DFT results

compound & case & method & remark & result \\
\hline
otherwise clean Si(001)-2×1 & reaction NH2* → NH* + H* (decomposition of an adsorbed fragment; the group's H moves to a surface Si atom that is two bonds from its site, and its N atom bonds to a surface Si atom that is bonded to its site) at the two atoms of one dimer (Si-NH2 and Si-H), 2.36 nm² cell & transition-state theory on HSE06-D3(BJ)//r²SCAN+rVV10 & r2SCAN+rVV10 missed its lab check on barriers; a spin crossing wasn't calculated; its electronic state is in doubt & log10 of the rate constant of crossing the barrier in s⁻¹ (400 °C) -3.8; log10 of the rate constant of crossing the barrier in s⁻¹ (600 °C) 0.0; log10 of the rate constant of crossing the barrier in s⁻¹ (800 °C) 2.4; log10 of the rate constant of crossing the barrier in s⁻¹ (1000 °C) 4.0 \\
(101) surface of α-cristobalite SiO2 with 4.9 Q³ silanols per nm² & reaction O-Ta(NMe2)4* + H2O + H2O → O-Ta(NMe2)3(OH)* + HNMe2 + H2O (co-reactant's ligand exchange; following O-H* + Ta(NMe2)5 → O-Ta(NMe2)4* + HNMe2; the grafted Ta is bonded to one O of the surface), 1.63 nm² surface cell & transition-state theory on HSE06-D3(BJ)//r²SCAN+rVV10 & r2SCAN+rVV10 missed its lab check on barriers; a barrierless path may exist; the products lie above the transition state & log10 of the rate constant of crossing the barrier in s⁻¹ (from the adsorbed state, 100 °C) 6.5; log10 of the rate constant of crossing the barrier in s⁻¹ (from the adsorbed state, 200 °C) 7.4; log10 of the rate constant of crossing the barrier in s⁻¹ (from the adsorbed state, 300 °C) 8.0; log10 of the rate constant of crossing the barrier in s⁻¹ (from the adsorbed state, 400 °C) 8.4 \\
bare Ge(100), with buckled dimers (p(2×2)) & reaction H2S → SH* + H* (dissociative adsorption), 1.28 nm² cell & transition-state theory on r²SCAN+rVV10 & this method missed its lab check on barriers & log10 of the rate constant of crossing the barrier in s⁻¹ (from the adsorbed state, 100 °C) 10.5; log10 of the rate constant of crossing the barrier in s⁻¹ (from the adsorbed state, 200 °C) 10.7; log10 of the rate constant of crossing the barrier in s⁻¹ (from the adsorbed state, 300 °C) 10.9; log10 of the rate constant of crossing the barrier in s⁻¹ (from the adsorbed state, 400 °C) 11.1 \\
GaN (10-10) surface, otherwise clean & reaction Al(CH3)2* + H* → AlCH3* + CH4(g) (elimination from an adsorbed fragment; the group's CH3 leaves with the other site's H) at two bonded surface atoms (Ga-H and N-Al(CH3)2), surface cell area 1.32 nm² & transition-state theory on RPBE//r²SCAN+rVV10 & not checked against measurements; the surface rearranged as it relaxed & log10 of the rate constant of crossing the barrier in s⁻¹ (from the start of the path, 700 °C) 4.4; log10 of the rate constant of crossing the barrier in s⁻¹ (from the start of the path, 900 °C) 6.0; log10 of the rate constant of crossing the barrier in s⁻¹ (from the start of the path, 1100 °C) 7.2 \\
monolayer MoS2, with one top S in 16 missing & reaction ZnEt2 → ZnEt* + Et* (dissociative adsorption), surface cell area 1.40 nm² & transition-state theory on r²SCAN+rVV10 & this method missed its lab check on barriers & log10 of the rate constant of crossing the barrier in s⁻¹ (from the adsorbed state, 100 °C) -1.6; log10 of the rate constant of crossing the barrier in s⁻¹ (from the adsorbed state, 200 °C) 1.5; log10 of the rate constant of crossing the barrier in s⁻¹ (from the adsorbed state, 300 °C) 3.5; log10 of the rate constant of crossing the barrier in s⁻¹ (from the adsorbed state, 400 °C) 4.9 \\
β-Si3N4(0001) with 6.0 NH2 and 6.0 NH per nm² & reaction N-H* + Ti(OEt)4 → N-Ti(OEt)3* + EtOH (first ligand exchange), 1.50 nm² cell & transition-state theory on HSE06-D3(BJ)//r²SCAN+rVV10 & r2SCAN+rVV10 missed its lab check on barriers; the products lie above the transition state & log10 of the rate constant of crossing the barrier in s⁻¹ (from the adsorbed state, 100 °C) 5.0; log10 of the rate constant of crossing the barrier in s⁻¹ (from the adsorbed state, 200 °C) 6.7; log10 of the rate constant of crossing the barrier in s⁻¹ (from the adsorbed state, 300 °C) 7.8; log10 of the rate constant of crossing the barrier in s⁻¹ (from the adsorbed state, 400 °C) 8.5 \\
RuAl(110) bearing 1.0 F per nm² on the terrace & etch step *RuF3 + *F → RuF4(g) (the Ru is an adatom, and takes F from the terrace), surface unit cell of 1.00 nm² & transition-state theory on RPBE//r²SCAN+rVV10 & not checked against measurements; a higher saddle may lie on the way; its electronic state is in doubt; r2SCAN+rVV10's magnetism here may be an artefact; the products lie above the transition state & log10 of the rate constant of crossing the barrier in s⁻¹ (25 °C) -4.4; log10 of the rate constant of crossing the barrier in s⁻¹ (250 °C) 3.1; log10 of the rate constant of crossing the barrier in s⁻¹ (600 °C) 7.0 \\
monoclinic HfO2(001) with a bridging hydroxyl coverage of 7.6 OH/nm² & reaction O-H* + AlCl3 → O-AlCl2* + HCl (first ligand exchange), surface cell area 1.06 nm² & transition-state theory on ωB97M-V//r²SCAN+rVV10 & r2SCAN+rVV10 missed its lab check on barriers & log10 of the rate constant of crossing the barrier in s⁻¹ (from the adsorbed state, 100 °C) -0.6; log10 of the rate constant of crossing the barrier in s⁻¹ (from the adsorbed state, 200 °C) 2.2; log10 of the rate constant of crossing the barrier in s⁻¹ (from the adsorbed state, 300 °C) 4.0; log10 of the rate constant of crossing the barrier in s⁻¹ (from the adsorbed state, 400 °C) 5.3 \\
InAs (110) surface, otherwise clean & reaction AsH2* → AsH* + H* (decomposition of an adsorbed fragment; the group's H moves to a surface As atom that is three or more bonds from its site) at two bonded surface atoms (In-AsH2 and As-H), surface cell area 1.57 nm² & transition-state theory on ωB97M-V//r²SCAN+rVV10 & r2SCAN+rVV10 missed its lab check on barriers; a higher saddle may lie on the way; the surface rearranged as it relaxed & log10 of the rate constant of crossing the barrier in s⁻¹ (400 °C) -0.8; log10 of the rate constant of crossing the barrier in s⁻¹ (550 °C) 1.4; log10 of the rate constant of crossing the barrier in s⁻¹ (700 °C) 3.0 \\
bare Co(0001) & reaction SiH2Cl* → SiH2* + Cl* (further dissociation; following SiH2Cl2 → SiH2Cl* + Cl*; the grafted Si is bonded to three Co of the surface), 0.84 nm² cell & transition-state theory on RPBE//r²SCAN+rVV10 & not checked against measurements & log10 of the rate constant of crossing the barrier in s⁻¹ (100 °C) 7.6; log10 of the rate constant of crossing the barrier in s⁻¹ (200 °C) 8.7; log10 of the rate constant of crossing the barrier in s⁻¹ (300 °C) 9.4; log10 of the rate constant of crossing the barrier in s⁻¹ (400 °C) 9.9 \\
(100) surface of Si0.5Ge0.5 whose dimers each carry OH on silicon and H on germanium, on alternate sides of the row & etch step (*GeH)(*Si)2Si(OH) + HF(g) + HF(g) → (*GeH)(*Si)SiF(OH) + *SiH + HF(g) (HF breaking the Si-Si back bond, with a second HF as the proton's relay), central Si, starting bonds to O/Si/Si/Ge = 1.66/2.35/2.36/2.47 Å, dissociation of the 2.35 Å bond, 1.22 nm² per cell & transition-state theory on r²SCAN+rVV10 & this method missed its lab check on barriers; one random arrangement of the alloy & log10 of the rate constant of crossing the barrier in s⁻¹ (from the adsorbed state, 25 °C) -9.0; log10 of the rate constant of crossing the barrier in s⁻¹ (from the adsorbed state, 250 °C) 0.2; log10 of the rate constant of crossing the barrier in s⁻¹ (from the adsorbed state, 600 °C) 5.1 \\
bare Nb(110) & reaction WCl5 → WCl4* + Cl* (dissociative adsorption), 1.23 nm² cell & transition-state theory on r²SCAN+rVV10 & this method missed its lab check on barriers & log10 of the rate constant of crossing the barrier in s⁻¹ (from the adsorbed state, 100 °C) 11.5; log10 of the rate constant of crossing the barrier in s⁻¹ (from the adsorbed state, 200 °C) 11.7; log10 of the rate constant of crossing the barrier in s⁻¹ (from the adsorbed state, 300 °C) 11.9; log10 of the rate constant of crossing the barrier in s⁻¹ (from the adsorbed state, 400 °C) 12.0 \\